First-principles data

## Nb4Se3S (P-6m2)
PET-OMAD-S (machine-learned potential) results
formation energy: -0.79 eV atom⁻¹

## rhombohedral AgKF2 (R-3m, rhombohedral)
SCAN+rVV10 results
formation energy: -1.99 eV atom⁻¹

## monoclinic Al4Si4As3P (Cm, monoclinic)
PBEsol results
formation energy: -0.25 eV atom⁻¹

## orthorhombic Y5SbBi4 (Immm, orthorhombic)
PBEsol results
formation energy: -1.01 eV atom⁻¹

## Y3Zn2CdIn6 (C2/m)
HSE06 results
formation energy: -0.47 eV atom⁻¹

## rhombohedral CuAgBa2 (R3m, rhombohedral)
PBEsol+D3(BJ) results
remark: doubtful: it includes the strain energy of another functional's geometry
formation energy: 0.02 eV atom⁻¹

## rhombohedral SnLu2Se (R-3m, rhombohedral)
optB88-vdW results
remark: doubtful: the cell isn't fully relaxed
formation energy: -1.09 eV atom⁻¹

## IrB2 (Pmmn)
MS2 results
remark: doubtful: it includes the strain energy of another functional's geometry
formation energy: 0.03 eV atom⁻¹

## trigonal GaAl2In3Sb6 (P31m, trigonal)
PET-MAD-S 1.6 (machine-learned potential) results
formation energy: -0.22 eV atom⁻¹

## tetragonal MoTi2 (I4/mmm, tetragonal)
OFR2 results
remark: doubtful: it includes the strain energy of another functional's geometry
formation energy: -0.05 eV atom⁻¹

## hexagonal MgBa3O4 (P63/mmc, hexagonal)
PBEsol results
formation energy: -2.32 eV atom⁻¹

## orthorhombic SnAl2GaCo4 (Pmmm, orthorhombic)
r2SCAN+rVV10 results
formation energy: -0.24 eV atom⁻¹

## monoclinic GaAu3Ca2 (Cm, monoclinic)
PBEsol+D3(BJ) results
remark: doubtful: it includes the strain energy of another functional's geometry
formation energy: -0.69 eV atom⁻¹

## BaAl2Po4 (I422)
MS0 results
remark: doubtful: it includes the strain energy of another functional's geometry
formation energy: -0.64 eV atom⁻¹

## cubic yttrium orthoniobate (F-43m, cubic)
HSE06 results
formation energy: -3.16 eV atom⁻¹

## orthorhombic CuRh2Mg3 (Cmmm, orthorhombic)
r2SCAN results
formation energy: -0.40 eV atom⁻¹

## orthorhombic Sn2CuAuNi4 (Amm2, orthorhombic)
r2SCAN+rVV10 results
formation energy: -0.07 eV atom⁻¹

## Rb2BaPtO4 (I-4m2)
MACE-MPA-0 (machine-learned potential) results
formation energy: -1.53 eV atom⁻¹

## Zr3CN (R32)
HSE06 results
remark: doubtful: it includes the strain energy of another functional's geometry
formation energy: -1.13 eV atom⁻¹

## monoclinic ZnSrTeO5 (C2/c, monoclinic)
r2SCAN+D3(BJ)-ATM results
formation energy: -1.94 eV atom⁻¹

## tetragonal CdZnRh10 (I4/mmm, tetragonal)
SOGGA results
formation energy: -0.02 eV atom⁻¹

## tetragonal InCuAu2 (I4/mmm, tetragonal)
LDA results
remark: doubtful: it includes the strain energy of another functional's geometry
formation energy: -0.11 eV atom⁻¹

## VMo (Fd-3m)
OFR2 results
formation energy: -0.11 eV atom⁻¹

## orthorhombic MoZrSi2 (Pmm2, orthorhombic)
r2SCAN results
formation energy: -0.32 eV atom⁻¹